First-principles data

At the GAM level, the (110) surface of Sc₄PdIn₃ (P4/mmm, tetragonal) (slab thickness = 11.6 Å) shows a work function of 3.64 eV.
According to LAK, Al substituting for Sn in SnGe3 (R-3m) (1 in 8) has a substitution energy of 0.07 eV.
According to DFT-HSE06, In₂S (diindium sulfide) (P2₁/m, monoclinic) has a calculated band gap of 0.00 eV.
At the optB88-vdW level, the neutral titanium vacancy (site 1 of 2) in ZnPbTi₄N₂ (P6̄m2, hexagonal) (32 atoms/cell) shows a density of states within about 0.4 eV of the Fermi level of 0.622 states/eV per atom.
According to DFT-PBEsol, YCrO4 (I41/amd) has a magnetic moment of 0.17 μB per atom.
According to PBEsol+SOC, sulfur at the chlorine position (site 2 of 2) in RbCl (rubidium chloride) (R3m, rhombohedral) (12.5% S-doped) has a net spin moment of the cell of 0.997 μB and a largest orbital moment on one atom, in size of 0.001 μB.
According to HSE12, the (100) surface of Pb₃Sn₂Se₂Te₃ (C2/m, monoclinic) (slab thickness = 19.1 Å) has an ionization energy of 4.54 eV.
According to r2SCAN+SOC, the (0001) surface of PdAu2Zn2 (R-3m) (9.5 Å film) (remark: doubtful: it includes the strain energy of another functional's geometry) has a surface energy of 1.03 J/m².